1. monoclinic HfO$_{2}$, In substitutional on Hf adjacent to a Nb substitutional on Hf, charge +1, spin 1/2, about C1 symmetry, nucleus: Hf with 7 O at 2.04 to 2.20 Å, 2.14 Å from the atom with the most spin: hybrid DFT (HSE06) (remark: the isotropic part lacks core polarization) hafnium-177 hyperfine interaction tensor eigenvalue closest to zero -17.2 MHz, principal component of A(¹⁷⁷Hf) with the second-largest magnitude -18.4 MHz, ¹⁷⁷Hf A-tensor eigenvalue of largest magnitude -20.1 MHz
2. B1 MgO, Hf substitutional on Mg, charge 0, spin 1, about C2h symmetry, nucleus: Hf with 6 O at 2.19 to 2.22 Å, part of the defect and with the most spin: hybrid DFT (HSE06) (remark: hardly checked against measurements for such a metal; the orbital term is left out, and may be large; the isotropic part lacks core polarization) hafnium-177 hyperfine interaction tensor eigenvalue closest to zero -5.41 MHz, principal component of A(¹⁷⁷Hf) with the second-largest magnitude -18.6 MHz, ¹⁷⁷Hf A-tensor eigenvalue of largest magnitude -19.3 MHz
3. hafnon (HfSiO$_{4}$), N substitutional on O adjacent to a Ti substitutional on Hf, charge 0, spin 1/2, about Cs symmetry, nucleus: Hf with 7 O at 2.10 to 2.28 Å and 1 N at 2.31 Å, 2.31 Å from the atom with the most spin: hybrid DFT (HSE06) (remark: the isotropic part lacks core polarization) hafnium-177 hyperfine interaction tensor eigenvalue closest to zero -15.4 MHz, principal component of A(¹⁷⁷Hf) with the second-largest magnitude -15.6 MHz, ¹⁷⁷Hf A-tensor eigenvalue of largest magnitude -17.2 MHz
4. HfZrO$_{4}$ [Pc], W substitutional on Hf adjacent to an Y substitutional on Zr, polar orthorhombic phase, Hf and Zr in alternate (001) planes, charge -1, spin 1, about C1 symmetry, nucleus: Hf with 7 O at 2.03 to 2.26 Å, 3.48 Å from the atom with the most spin: hybrid DFT (HSE06) (remark: hardly checked against measurements for such a metal; the isotropic part lacks core polarization) hafnium-177 hyperfine interaction tensor eigenvalue closest to zero 5.27 MHz, principal component of A(¹⁷⁷Hf) with the second-largest magnitude 5.61 MHz, ¹⁷⁷Hf A-tensor eigenvalue of largest magnitude 6.25 MHz
5. sapphire (Al$_{2}$O$_{3}$), Hf substitutional on Al adjacent to an Al vacancy defect, charge +2, spin 2, about C1 symmetry, nucleus: Hf with 6 O at 1.93 to 2.22 Å, part of the defect, 4.4 Å from the atom with the most spin: hybrid DFT (HSE06) (remark: the ground state is unsure; the isotropic part lacks core polarization) hafnium-177 hyperfine interaction tensor eigenvalue closest to zero -0.49 MHz, principal component of A(¹⁷⁷Hf) with the second-largest magnitude -0.66 MHz, ¹⁷⁷Hf A-tensor eigenvalue of largest magnitude -0.76 MHz